DFT results

ωB97M-V//ωB97X-D3(BJ) predicts that gaseous SiCl(NH2)2 (name: diamidochlorosilicon) has a change in the cation's energy on relaxing from the neutral's geometry of -1.66 eV and a change in the anion's energy on relaxing from the neutral's geometry of -0.93 eV. optB88-vdW//rev-vdW-DF2 predicts that orthorhombic Pd3B (No. 62) (remark: not checked against measurements; counts from a falsely ferromagnetic state of an element) has a harmonic enthalpy of formation at 298 K of -0.240 eV/atom. optB88-vdW//rev-vdW-DF2 predicts that orthorhombic Pt2Al (No. 62) has a harmonic enthalpy of formation at 298 K of -0.867 eV/atom. r²SCAN on r²SCAN+rVV10 geometries gives intact adsorbed EtSH on bare NiAl(110) (coverage 1.08 per nm²) a work function with the adsorbate of 3.77 eV. PBEsol on rescaled r²SCAN geometries gives a freestanding [110]-oriented nanowire, 1.34 nm in diameter, of cubic niobium metal (Nb) (No. 229) (36 atoms in one repeat length) (remark: this method missed its lab check on elements' work functions) a work function of 3.77 eV. r²SCAN with HSE06 band edges predicts that an antimony-on-aluminum substitution in aluminum arsenide (AlAs) (chemical potentials referenced to the elemental phases) (remark: not checked against measurements) has a formation energy with Fermi level in mid gap of 2.71 eV and a most stable charge with Fermi level in mid gap of 1 e. scalar-relativistic r²SCAN gives a free pair of neutral boron and vanadium atoms (best candidate found for the electronic ground state) a highest occupied orbital energy (0.35 Å apart) of -4.75 eV, a highest occupied orbital energy (0.4 Å apart) of -3.61 eV, a highest occupied orbital energy (0.45 Å apart) of -2.67 eV, a highest occupied orbital energy (0.5 Å apart) of -2.04 eV, a highest occupied orbital energy (0.6 Å apart) of -1.53 eV and a highest occupied orbital energy (0.7 Å apart) of -1.55 eV. a mean-field microkinetic model on RPBE//rev-vdW-DF2 (worse than guessing on published processes) predicts that thermal molybdenum ALD on Mo(110) with (EtC6H5)2Mo pulsed first and HCHO second (doses: 10 Pa for 2 s then 100 Pa for 10 s, with 5 s purges, PhEt: ethylbenzene) (remark: this model missed its lab check; the model has no sink for the precursor's carbon, so any that stays limits growth; saturation is unsure, as dense layers rebuild the surface; no growth of Mo, with solid C favoured; that may be false, as this functional puts deposition too far uphill) has a net Mo growth per cycle (100 °C) of 0.00 atoms/nm², a net Mo growth per cycle (200 °C) of 0.00 atoms/nm², a net Mo growth per cycle (300 °C) of 0.00 atoms/nm² and a net Mo growth per cycle (400 °C) of 0.00 atoms/nm². r²SCAN predicts that the hcp Ru(0001) / about 10 Å of melt-quenched TaN / fcc Cu(111) junction (mean of 3 small samples, listed from the bottom up, matched at 12:13 surface cells, strained by up to 1.4%, each crystal's close-packed rows turned from the last one's by 16°) (remark: this method missed its lab check; a learned potential made the glass) has a rigid work of separation (at the weakest rigid cut) of 2.59 J/m² and a relaxed work of separation (at the weakest rigid cut) of 1.98 J/m². HSE06-D3(BJ)//r²SCAN+rVV10 predicts that bis(ethylcyclopentadienyl)ruthenium adsorbed on a full inhibitor layer of acetylacetone (enol) (bound by Hacac + OH* → C5H7O2* + H2O; 2.0 per nm²), less one molecule per cell, on amorphous TiO2 with 4.1 OH per 100 Å² of surface (1.46 nm² periodic slab model) (remark: not checked against measurements; one patch of a glass that a learned potential made) has a molecular adsorption energy (negative if bound) of -1.16 eV. r²SCAN+rVV10//rev-vdW-DF2 predicts that HCHO* dissociation to HCO* + H* at the (111) surface of rhodium (remark: not checked against measurements; the slab's lower magnetic state isn't used) has a reaction energy (each species adsorbed separately) of -0.57 eV. HSE06 on r²SCAN+rVV10 geometries predicts that zb-Al0.67Sc0.33N:Ca,Hf with Ca on 2.08% and Hf on 2.08% of cation sites (stress-free, Al30Sc16HfCaN48 SQS supercell, one configuration) (remark: this method missed its lab check) has a calculated band gap (counting any defect levels) of 3.5 eV.